Computed values

1. ZB GaAs, Hg substituting for Ga (HgGa), charge -1, atom: As with 3 Ga at 2.41 Å and 1 Hg at 2.59 Å, 2.6 Å from the defect: r²SCAN As Bader charge q (ground state) -0.57 e, Δq_Bader(As) relative to the pristine bulk 0.10 e
2. amorphous multicomponent oxide with In, Ga and Zn cations in a mole ratio of 4:2:3, O atom (bonded to 2 In and 1 Ga; 2.58 Å from the defect) at an O vacancy with one H 2.2 Å away (charge -1; as H on metal; the missing O was bonded to 1 In, 1 Ga and 2 Zn; the metals nearest to the vacant site are Zn at 1.4 Å, Ga at 1.5 Å, Zn at 2.0 Å, In at 2.4 Å and Zn at 3.4 Å): r²SCAN (remark: not checked against measurements; a learned potential made the glass; it may ionize in a larger cell; metals trap two of the electrons, and in HSE06 such forms are almost never as stable as charge +1; without the cell's charged background, about 0.2 eV higher per unit of positive charge; with the core hole its sign may differ) initial-state ΔBE(O 1s) vs. the O mean in the defect-free film -0.16 eV, change in the atom's initial-state O 1s binding energy on introducing the defect 0.04 eV
3. GaN (wurtzite), Li content 12.5% and Ti content 25% of cation sites, zero stress, single Ga30Ti12Li6N48 SQS, lowest-energy unconstrained switching path found, 48 f.u. reversed: HSE06 on r²SCAN+rVV10 geometries (remark: not checked against measurements) polarization reversal barrier 55.0 meV per formula unit
4. H-terminated Si(110) (apart from the reaction site), band of the antisymmetric Si-H stretch of SiH3 bonded to Si (one mode per cell) at the reacting site after the step Si2H6(g) → Si2H5* + H* (at two bonded surface atoms (bare Ge and bare Ge)), A_cell = 1.3 nm²: r²SCAN+rVV10 (remark: not checked against measurements; the product may have lower forms) integrated IR absorption intensity per cell, polarised along the surface normal 2.2 km/mol
5. bare (010) β-Ga2O3, Cl atom (bonded to 2 Ga of the surface) of reacted HfCl4 (split into Cl3Hf (on Ga and O) and Cl (on Ga)), adsorbed at an areal density of 0.73/nm²: PBEsol ΔSCF on r²SCAN+rVV10 geometries (remark: not checked against measurements; the surface is metastable, as it has a lower form; other products may be lower) Cl 2p3/2 binding energy shift relative to Cl bonded to Hf in gas-phase HfCl4 -0.52 eV
6. ferroelectric t-PbZr0.5Ti0.5O3(001) (P4mm) between (001)-oriented gold plates with no voltage across them, 16 cation planes thick, ending in (Zr,Ti)O2 below and PbO above, ordered alloy, fcc Au strained to fit the film, abrupt single-domain model, polarized toward the top interface, planes counted from the interface that the polarization points away from: r²SCAN+rVV10 (remark: not checked against measurements) out-of-plane polar off-centering of cations relative to anions in cation plane 7 0.32 Å, out-of-plane polar off-centering of cations relative to anions in cation plane 8 0.42 Å, out-of-plane polar off-centering of cations relative to anions in cation plane 9 0.32 Å, out-of-plane polar off-centering of cations relative to anions in cation plane 10 0.42 Å, out-of-plane polar off-centering of cations relative to anions in cation plane 11 0.32 Å, out-of-plane polar off-centering of cations relative to anions in cation plane 12 0.42 Å
7. monoclinic (P21/c) HfO2 with Gd on 6.25% of the cation sites and compensating vacancies on 1.56% of the O sites, clamped to the polar phase's (111) plane at +3% biaxial strain, in its own lowest orientation, one quasi-random Hf30Gd2O63 cell: HSE06 on r²SCAN+rVV10 geometries (remark: not checked against measurements) film energy relative to the polar orthorhombic phase (Pca2_1) film -30.2 meV per formula unit
8. AlF on Al-terminated NiAl(100): RPBE//rev-vdW-DF2 (remark: the same calculation in rev-vdW-DF2 missed its lab check on binding energies) Gibbs adsorption energy within the harmonic approximation at 200 °C and 10 Pa -1.16 eV, Gibbs adsorption energy within the harmonic approximation at 300 °C and 10 Pa -0.93 eV, Gibbs adsorption energy within the harmonic approximation at 400 °C and 10 Pa -0.70 eV
9. cyclo[CCHCH2CH2CHCHCHCH](ads) → cyclo[CCHCH2CHCHCHCHCH](ads) + H(ads) over Al/Cu-terminated θ-CuAl2(101): RPBE//rev-vdW-DF2 (remark: the barrier may be too low, as DFT didn't follow the whole path) activation energy from the adsorbed reactant 1.42 eV
10. gas-phase reaction Ga(SiH3)3 → Ga(SiH3)2 + SiH3: a collision-limit estimate on ωB97M-V//PBE0-D3(BJ) (remark: not checked against measurements) common logarithm of an upper bound on the high-pressure-limit rate constant in s⁻¹ at 200 °C -12.0, common logarithm of an upper bound on the high-pressure-limit rate constant in s⁻¹ at 300 °C -6.6, common logarithm of an upper bound on the high-pressure-limit rate constant in s⁻¹ at 400 °C -2.9
11. the aqueous oxidation of the Si-Si bond of SiH3-SiH3 (a cluster model of silicon) by H2O2, 4 further explicit waters, etchant at 1 mol/L, multistep oxidation: DLPNO-CCSD(T)/CBS//B3LYP-D4 plus ωB97M-V/SMD solvation (remark: this method missed its lab check; the change with temperature is unreliable) common logarithm of the transition-state theory (TST) rate per bond per second in 1 molar etchant at 80 °C -7.5
12. gaseous Mo(acac)3⁺, triplet, cation of: tris(acetylacetonato)molybdenum: ωB97X-D3(BJ) length of the shortest bond between central Mo and ligand O 1.966 Å, center-to-ligand d_max(Mo–O) 2.043 Å, minimum bond angle θ(O–Mo–O) 85 degrees, ∠(O–Mo–O)_max 178 degrees
13. low-density a-InGaZnO4 (ρ = 4.75 g/cm³), O atom (of a hydroxyl; neighbours Ga at 2.05 Å (which has 5 O), Zn at 2.15 Å (4 O), In at 2.33 Å (5 O); H at 0.972 Å; 0.97 Å from the defect) at interstitial H (charge +1; as a hydroxyl; nearest metals Ga at 2.4 Å, Zn at 2.6 Å, In at 2.7 Å, Ga at 3.2 Å and Zn at 3.3 Å): r²SCAN with a full core hole (remark: such values missed their lab check; a learned potential made the glass; includes a lasting rearrangement of the glass) O K-edge NEXAFS onset shift referenced to the same atom without the defect 2.37 eV, change in oxygen K-edge X-ray absorption centroid energy from that of the same atom without the defect 0.91 eV
14. monoclinic ZrO2 in P21/c, Ga on Zr's site next to Ta on Zr's site, charge +1, spin 1/2, about C1 symmetry, nucleus: O with 3 Zr at 2.04 to 2.19 Å, 2.74 Å from the atom with the most spin: DD-PBE0 on HSE06 geometries (remark: a lower, rearranged state exists) isotropic ¹⁷O hyperfine constant A_iso -9.57 MHz, ¹⁷O anisotropic HFCC A_aniso (A∥ = A_iso + 2A_aniso) -9.17 MHz, N↑ − N↓ in the atom's Voronoi cell 0.052 electrons
15. amorphous In-Zn-O with In:Zn = 5:1, In atom (neighbours O at 2.10, 2.11, 2.20 and 2.21 Å; H at 1.83 Å; nearest metal Zn at 3.18 Å; 1.83 Å from the defect) at two interstitial H from a split H2 (charge 0; as one H on metal and a hydroxyl; the metals nearest to either H are In at 1.8 Å, Zn at 2.3 Å, Zn at 2.4 Å, In at 2.8 Å and In at 2.8 Å): HSE06 on r²SCAN geometries (remark: such values missed their lab check, which had only other elements; a learned potential made the glass) ¹¹⁵In NMR quadrupolar coupling parameter C_Q -281 MHz, EFG asymmetry parameter η 0.19
16. CH3CH2OH* → CH2CH2OH* + H* on Ru(0001) already carrying 5.9 × 10¹⁴ CH3/cm², lateral cell area: 1.02 nm²: harmonic transition-state theory on r²SCAN+rVV10//rev-vdW-DF2 (remark: the same calculation in rev-vdW-DF2 missed its lab check on clean surfaces' barriers) base-10 logarithm of the forward reaction rate constant in s⁻¹ at 200 °C 5.4, base-10 logarithm of the forward reaction rate constant in s⁻¹ at 300 °C 6.5, base-10 logarithm of the forward reaction rate constant in s⁻¹ at 400 °C 7.3, log10 kb (s⁻¹ per site, unit coverages) at 300 °C 4.8, log10 of the reactive sticking coefficient at 300 °C, neglecting site blocking by the layer -5.6
17. O vacancy plus added NH near the interface between amorphous SiO2 and the amorphous InGaZnO4 beneath it, depth in a-InGaZnO4 = 2.2 Å, relative to interface 1: HISS (remark: one site in one model; not checked against measurements) binding energy of NH at the defect relative to a free NH radical (positive if bound), same charge +1 before and after 3.64 eV, binding energy of NH at the defect relative to a free NH radical (positive if bound), same charge 0 before and after 4.77 eV, binding energy relative to an isolated NH radical (positive if bound) with the Fermi level at the conduction band minimum of amorphous InGaZnO4 4.77 eV
18. baddeleyite-type HfO2, Se substituting for O (SeO), neutral defect at a three-coordinate O site, Se displaced from the site on relaxation, 1×10²⁰ defects per cm³, isotropic average: PBEsol (partly with r²SCAN force constants) + T-matrix and Boltzmann transport (remark: the same calculation in r2SCAN missed its lab check; the host's anharmonic force constants fit less well than usual) κL (300 K, defect mass perturbation only) 12.6 W/(m·K), lattice thermal conductivity at 300 K with defect scattering from force-constant changes only 10.7 W/(m·K)
19. amorphous Ga-Zn-O with Ga:Zn = 1:5, O atom (bonded to 2 Ga and 1 Zn; 2.88 Å from the defect) at an O vacancy (charge 0; the missing O was bonded to 1 Ga and 3 Zn; nearest metals Ga at 1.6 Å, Zn at 1.7 Å, Zn at 2.6 Å, Zn at 2.8 Å and Ga at 3.2 Å): r²SCAN (remark: not checked against measurements; a learned potential made the glass; with the core hole its sign may differ) initial-state ΔBE(O 1s) vs. the O mean in the defect-free film 0.26 eV, change in the atom's initial-state O 1s binding energy on introducing the defect -0.03 eV
20. α-cristobalite SiO2(101) with 4.9 single silanols per nm², band of the Si-O stretch of OH bonded to Si (the 3rd highest in wavenumber of 3 such; one mode per cell) at the reacting site after the step O-H* + Si(nPr)(OMe)3 → O-Si(OMe)3* + C3H8, 1.6 nm² cell: GGA-PBEsol (remark: such values missed their lab check in r2SCAN+rVV10; the product may have lower forms) harmonic frequency 893 cm^-1
21. F_i point defect near the interface of a-Al2O3 on a-InGaZn4O7, interface 1, 0.3 Å into a-Al2O3, charge +3: bonded to 2 Al, charge -1: bonded to 1 Al + 1 Zn: HSE (remark: one site in one model; a metastable level; the glass itself may hold the carrier; includes a wider rearrangement of the stack; involves a charge at which the stack's own anions bond to each other; the defect moves or rebonds away from this site; not converged with the cell's size; its depth differs with its charge; this method missed its lab check) thermodynamic transition level ε(+3/0) relative to the valence band maximum of amorphous InGaZn4O7 0.96 eV, depth of the (+3/0) defect level below the conduction band edge of amorphous InGaZn4O7 1.51 eV, thermodynamic transition level ε(+3/0) relative to the valence band maximum of amorphous Al2O3 0.83 eV, depth of the (+3/0) defect level below the conduction band edge of amorphous Al2O3 4.61 eV
22. amorphous In-Ga-Zn oxide (In:Ga:Zn = 5:1:3), Zn atom (bonded to 3 O; 3.88 Å from the defect) at an O vacancy holding one H (charge -1; as H on metal; the missing O was bonded to 2 In, 1 Ga and 1 Zn; nearest metals Ga at 1.8 Å, In at 2.1 Å, In at 2.2 Å, Zn at 2.2 Å and In at 3.5 Å): LAK on r²SCAN geometries (remark: such values missed their lab check; a learned potential made the glass; it may ionize in a larger cell; metals trap two of the electrons, and in HSE06 such forms are almost never as stable as charge +1) C_Q (e²qQ/h) of ⁶⁷Zn 56.9 MHz
23. Co/Si-terminated CoSi2(110) with adsorbed CH3CH2NH2: rev-vdW-DF2 d_min(N–Co), adsorbate N to surface Co 2.09 Å, intra-adsorbate C–C bond length 1.52 Å, d_C–N of the adsorbed species 1.49 Å
24. hydroxylated hexagonal La2O3(0001), with 10.0 OH per nm², band of the antisymmetric La-O stretch of O bonded to Hf and three La (mixed with the Hf-O stretch of OH bonded to Hf and two La; skeletal bend at La bonded to eight O; one mode per cell) at the reacting site before the step O-HfCl3* + H2O → O-HfCl2(OH)* + HCl (earlier: HfCl4 binds at O-H and loses Cl as HCl), 1.2 nm² cell: r²SCAN+rVV10 (remark: not checked against measurements; one of several forms of this termination) integrated IR absorption intensity per cell, polarised along the surface normal 0.1 km/mol
25. the aqueous cleavage of the Sn-O bond of Sn(OH)3-OSn(OH)3 (a cluster model of SnO2) by OH⁻, 4 further explicit waters, etchant at 1 mol/L, hydrolysis: LC-ωPBE-D3(BJ)/SMD//B3LYP-D4 (remark: this method missed its lab check; includes the metal's uptake of water; the metal may hold too few waters; forms with a further bridge, which can be much lower, were left out) reactant-complex free energy at 25 °C, referenced to the free reactants -149.9 kJ/mol, free energy change from the separate reactants to the Sn-O bond-breaking transition state at 25 °C -106.3 kJ/mol, free energy of the product complex with respect to the isolated reactants at 25 °C -131.3 kJ/mol
26. clean rutile SnO2(110), ordered monolayer of the phosphonic acid C7H9O3P (R-PO(OH)2 → RPO3H* + H*, R = benzyl, H* on a surface anion), coverage 3.11 molecules nm⁻², 2 per surface cell: optB88-vdW on rev-vdW-DF2 geometries (remark: this kind of calculation missed its lab check; sensitive to the slab's thickness; such changes were mostly too negative; a proton has passed between the heads, so the equation gives their average form) work function change upon coating (vacuum level shift, no band bending) -1.54 eV
27. the transition state of the gas-phase protolysis Pt(CH3)(cod)I + HI → Pt(cod)I2 + CH4, singlet path; cod: 1,5-cyclooctadiene: ωB97X-D3(BJ) magnitude of the imaginary wavenumber 1068 cm^-1, Pt–H distance for the extra bond between the two reactants 1.85 Å, Mayer bond order of the additional Pt–H bond between the two reactants 0.19, sum of Hirshfeld charges on the atoms of the first reactant 0.26 e
28. 3C-SiC in F-43m, La on C's site, charge +3, La relaxed off the site: HSE06 (partly with r²SCAN force constants) + T-matrix (remark: not checked against measurements; the defect's scattering is probably a little low; a charged defect's resonance can depend on the cell's size; from a small supercell, whose images affect the defect strongly) lowest-lying phonon scattering resonance frequency, phase-shift derived, sharp or broad 2.9 THz
29. the reaction MoO2Br2* → MoOBr2* + O* on Si-terminated Mo3Si(110) precovered with 17.7 Mo per nm², 1.35 nm² cell: rev-vdW-DF2 (remark: this method missed its lab check on clean surfaces' barriers; it may split as it lands; the barrier may be too high, as the path starts above the reactants' lowest state) activation energy from the adsorbed reactant 0.43 eV
30. the third intermediate in the aqueous cleavage of the Si-N bond of Si(NH2)F2-N(SiH3)2 (a cluster model of silicon nitride) by H2PO4⁻, 3 further explicit waters, etchant at 1 mol/L, associative path; at this point: adduct: ωB97M-V/SMD//B3LYP-D4 Wiberg index of the scissile Si–N bond to the leaving group 0.63, intrinsic atomic orbital (IAO) charge on the Si center 1.84 e, net atomic charge of the leaving N from IAO population analysis -1.32 e
31. gaseous c-Si5H10, name: cyclopentasilane: binary-encounter-Bethe (BEB) theory on G0W0 levels//ωB97X-D3(BJ) (remark: this method missed its lab check) peak electron-impact total ionization cross section (TICS) 22.5 Å²
32. HCOOH* → HCOO* + H* on Rh(211) already carrying 5.6 × 10¹⁴ Cl adatoms/cm², lateral cell area: 1.07 nm²: r²SCAN+rVV10//rev-vdW-DF2 (remark: the same calculation in rev-vdW-DF2 missed its lab check on clean surfaces' barriers; any barrier to entering the layer is left out; the slab's lower magnetic state isn't used) TS energy vs. gas-phase reactant -0.22 eV